* C11b TaNi2, at 5 gigapascals: PET-MAD-S 1.6 (machine-learned potential) lowest Γ-point phonon frequency excluding acoustic modes (imaginary reported as negative) 184.2 cm-1
* Al3PAsSb in Cm: PBEsol lowest Γ-point phonon frequency excluding acoustic modes (imaginary reported as negative) 73.52 cm-1
* SnPb2SiO8 in Cmm2: SevenNet-0+D3(BJ) (machine-learned potential) lowest Γ-point phonon frequency excluding acoustic modes (imaginary reported as negative) 42.18 cm-1
* InAl3N2P2 in Pm: PBE lowest Γ-point phonon frequency excluding acoustic modes (imaginary reported as negative) 81.76 cm-1
* Al2PAs in P3m1: PBE lowest Γ-point phonon frequency excluding acoustic modes (imaginary reported as negative) 87.58 cm-1, relative permittivity εr (electronic contribution, averaged over directions) 8.813
* 1T-TiSe2 in P-3m1, at 3 GPa: GFN1-xTB (tight binding) (remark: doubtful: it relaxed to a cell whose proportions differ from the given one's by over 8%) lowest Γ-point phonon frequency excluding acoustic modes (imaginary reported as negative) 132.7 cm-1
* cuprite-type silver oxide: r2SCAN lowest Γ-point phonon frequency excluding acoustic modes (imaginary reported as negative) 45.36 cm-1
* Ga2S3 (gallium(III) sulfide) in Imm2, at 2 gigapascals: LDA lowest Γ-point phonon frequency excluding acoustic modes (imaginary reported as negative) 80.56 cm-1, relative permittivity εr (electronic contribution, averaged over directions) 6.834, direction-averaged n(0) 2.614 [experimental value: Ga2S3 (γ, F-43m) at ambient pressure: electronic permittivity = 5.8 (298 K, infrared reflectivity)]